Calculated properties

| Crystal | Symmetry | Case | lab value | Functional | Result |
|---|---|---|---|---|---|
| Rb3MgTiBr9 | P6_322 | - | - | r2SCAN with independent particles and HSE06's gap, at 589 nm | optical birefringence at λ = 589 nm (provided ħω is below the direct bandgap) 0.018; index of refraction at λ = 589 nm (if hν is below the direct bandgap) 2.02 |
| CdZnSb3As | P21/c | - | - | Boltzmann equation in r2SCAN | fractional contribution of intermode tunnelling to κ_ph at T = 300 K from the phonon Boltzmann equation in r2SCAN 2.54 %; κ_L anisotropy (max/min) at 300 K from the r²SCAN phonon BTE 1.35; r2SCAN BTE phonon thermal conductivity κ_ph in the direction of poorest heat conduction at 300 K 3.81 W/m·K; average phonon linewidth-to-frequency ratio at 300 K from the Boltzmann transport equation with r2SCAN 1.30 %; average κ_L at 300 K (BTE, r2SCAN) 4.35 W/m·K |
| Te3Se3 | R3 | (12-32) slab | - | r2SCAN+rVV10 | γ_surf 0.3 J m-2 |
| Mg3ZnS4 | P-43m | - | - | r²SCAN | formation energy per atom -1.5 eV/atom |
| CaCu2O2 | I4_1/amd | element: Ca | - | PBEsol, harmonic | softest optical mode frequency at q = 0 in GGA-PBEsol (negative if unstable) 49 cm^-1; PBEsol maximum zone-center phonon frequency without the nonanalytic term 629 cm^-1; lowest cell-doubling zone-boundary phonon frequency from PBEsol (imaginary frequencies given as negative) -76 cm^-1; most negative phonon frequency (PBEsol, 0 if no imaginary modes) -76 cm^-1; maximum phonon frequency (PBEsol) 680 cm^-1 |
| MgAl(BO3)(CO3) | R3 | - | - | HSE | theoretical band gap E_g 6.4 eV |
| CuSi2 | Fm-3m | - | - | r²SCAN | average volume per atom 15 Å³ per atom |
| CaAuO2 | Cmce | - | - | r2SCAN with independent particles and HSE06's gap | polarization-dependent absorption edge shift 0.15 eV; ε_∞ (IPA) 6.31; maximum theoretical power conversion efficiency (PCE) of a solar absorber layer 30 nm thick 6.1 %; linear absorption coefficient at a wavelength of 589 nm 0.00 per μm |
| rhombohedral aluminum carbide | R-3m | - | density 2.95 g/cm³ (D71) | r²SCAN | volumetric mass density 2.99 g/cm^3; energy above the lowest-energy combination of other phases -224 meV per atom; atomization energy per atom 5.54 eV/atom |
| KTlSn2O6 | Fm-3m | - | - | r2SCAN+rVV10 | total magnetic moment per atom 0.0 Bohr magnetons per atom |
| MgTaVRhIr2Sb3 | Cm | - | - | r²SCAN | total magnetic moment per atom 0.0 Bohr magnetons per atom |
| Ta2Nb4C5N | C2/m | - | - | anisotropic Eliashberg theory in r2SCAN | r2SCAN superconducting critical temperature from the anisotropic Eliashberg equations 12.2 K |
| ScGaRh2O6 | R3 | - | - | r²SCAN | bulk modulus B_0 216 GPa |
| SrLaTiMoO6 | Pc | - | - | r2SCAN+U with independent particles and r2SCAN+U's gap | polarization-dependent absorption edge shift 0.03 eV; ε_∞ (IPA) 5.73; linear absorption coefficient at a wavelength of 589 nm 0.09 per μm; maximum theoretical power conversion efficiency (PCE) of a solar absorber layer 30 nm thick 6.2 % |
| YScO2(O2) | Cm | - | - | the Bethe-Salpeter equation (on r2SCAN's bands, from G0W0's gap) | theoretical first bright exciton energy (based on the G0W0 gap) 5.09 eV |
| AlSiCN | Pmn2_1 | - | - | r²SCAN | volumetric mass density 3.24 g/cm^3; atomization energy per atom 6.08 eV/atom |